compound, space group, case, method, remark, result
aqueous half-reaction [FeCl4]⁻ + e⁻ ⇌ [FeCl4]²⁻, -, -, LC-ωPBE-D3(BJ)/SMD//B3LYP-D4 with no outer waters and a literature proton hydration energy, the same calculation in ωB97M-V/SMD missed its lab check; the method's mean absolute error on like measurements is 0.44 V, standard electrode potential vs SHE 0.61 V
oxidation of the Ga–P bond in the GaP cluster model Ga(OH)2(H2O)-PH2 by H2O2 in aqueous solution, -, "3 further explicit waters, etchant at 1 mol/L, multistep oxidation", ωB97M-V/SMD//B3LYP-D4, "this method missed its lab check; in ωB97M-V/SMD it lies below a neighboring minimum, so is no barrier from that side; includes the metal's uptake of water; the metal may hold too few waters", free energy at 25 °C of the third activated complex (cleavage of the Ga-P bond) with the separated reactants taken as zero -313.9 kJ mol⁻¹
gaseous GeMeI3, -, name: triiodo(methyl)germane, binary-encounter-Bethe (BEB) theory on Hartree-Fock orbitals with an ωB97M-V threshold, not checked against measurements, ⟨σ_ion v⟩ for Maxwellian electrons at kT_e = 2 eV 9.6e-16 m³/s; ⟨σ_ion v⟩ for Maxwellian electrons at kT_e = 3 eV 7.2e-15 m³/s; ⟨σ_ion v⟩ for Maxwellian electrons at kT_e = 5 eV 4.1e-14 m³/s; ⟨σ_ion v⟩ for Maxwellian electrons at kT_e = 10 eV 1.8e-13 m³/s
CuPt7, Fm-3m, r2SCAN structure, HSE06 + Boltzmann transport with a constant mean free path, the same calculation in r2SCAN missed its lab check; the mean Hall coefficient's sign depends on the scattering that is assumed, weak-field ordinary Hall coefficient at 295 K 0.029 ×10⁻¹⁰ m³/C
bare InN(10-10) surface, -, "reaction SiH4(g) → SiH3* + H* (dissociative adsorption; SiH3 goes to the N atom and H to the In atom) at two bonded surface atoms (bare In and bare N), 1.61 nm² cell", HSE06-D3(BJ)//r2SCAN+rVV10, not checked against measurements, "adsorption energy before reaction, E(adsorbed) − E(separated) -0.56 eV; E(product) − E(separated reactants) -2.79 eV"
AlFI* → AlI* + F* on the Al-terminated Al3Ta(110) surface, -, -, optB88-vdW//rev-vdW-DF2, this method puts whole depositions too far uphill; the surface itself rearranges, "surface reaction energy ΔE, each adsorbate in its own cell 0.54 eV"
surface reaction CH3CHCH2* → CH3CHCH* + H* on the Si-terminated IrSi(011) surface (axes b < a < c), -, -, harmonic transition-state theory on r2SCAN+rVV10//rev-vdW-DF2, the same calculation in rev-vdW-DF2 missed its lab check on barriers, log10 of the forward rate constant in s⁻¹ at 200 °C 5.3; log10 of the forward rate constant in s⁻¹ at 300 °C 6.7; log10 of the forward rate constant in s⁻¹ at 400 °C 7.6; log10 of the backward rate constant in site⁻¹ s⁻¹ at 300 °C and unit coverages 6.2; common logarithm of the reaction probability per molecule striking the surface from the gas at 300 °C -0.1
H-covered Si(111) with one adatom bound to each topmost Si, -, "etch step (*Si)3Si• + CF3I(g) → (*Si)3SiI + CF3(g) (the dangling bond taking I from CF3I), 1.15 nm² cell", transition-state theory on HSE06-D3(BJ)//r2SCAN+rVV10 with a ωB97M-V cluster correction, r2SCAN+rVV10 missed its lab check on barriers; a barrierless path may exist; semilocal DFT tends to lower or remove radicals' barriers, log10 of the rate of passage through the TS in s⁻¹ per free site from the gas-phase reactant at 1 Torr and 25 °C -2.5; log10 of the rate of passage through the TS in s⁻¹ per free site from the gas-phase reactant at 1 Torr and 250 °C -0.7; log10 of the rate of passage through the TS in s⁻¹ per free site from the gas-phase reactant at 1 Torr and 600 °C 0.5; common logarithm of the rate coefficient in s⁻¹ for crossing the barrier from the adsorbed state at 25 °C 3.6; common logarithm of the rate coefficient in s⁻¹ for crossing the barrier from the adsorbed state at 250 °C 7.5; common logarithm of the rate coefficient in s⁻¹ for crossing the barrier from the adsorbed state at 600 °C 9.6
ZnO, -, "Si_Zn defect, charge +2", r²SCAN, -, average net Bader charge of 4 oxygen atoms at a distance of 1.7 Å from the defect centre -1.49 e; average net Bader charge of 3 zinc atoms at a distance of 3.2 Å from the defect centre 1.28 e; Bader charge on a single O atom at 3.2 Å from the defect centre -1.27 e; average net Bader charge of 9 zinc atoms at a distance of 3.3 Å from the defect centre 1.28 e
substitutional Pt on the Ni site 4.4 Å below the Ni-terminated δ-Ni2Si(100) surface, -, axes b < a < c, BEEF-vdW on rescaled rev-vdW-DF2 geometries, the same calculation in rev-vdW-DF2 missed its lab check on pure metals; the clean slab may be magnetic, "formation energy of substitutional Pt on the Ni site, referenced to solid Pt and ferromagnetic solid Ni 0.03 eV"
tetragonal P4mm BaTiO3(001) ferroelectric capacitor with Pt(001) electrodes under short-circuit boundary conditions, -, "16 cation planes thick, ending in TiO2 below and BaO above, fcc Pt strained to fit the film, abrupt single-domain model, polarized toward the top interface, reached by spontaneous reversal from the opposite polarity", LDA on r2SCAN+rVV10 geometries, not checked against measurements; a band edge may be pinned at the Fermi level, out-of-plane internal field E_int in the film (positive if parallel to the polarization) 1.7 MV/cm
AlF3 (amorphous), -, "reaction Al* + 3 F* + 2 Ga(NMe2)3(g) → Al vacancy + AlF(NMe2)2(g) + 2 GaF(NMe2)2(g) at a top Al atom (originally bonded to 5 F), 1.39 nm² cell", HSE06-D3(BJ)//r2SCAN+rVV10, r2SCAN+rVV10 missed its lab check on which materials etch; one site of one small amorphous model, "overall reaction energy, normalized per atom removed 4.45 eV"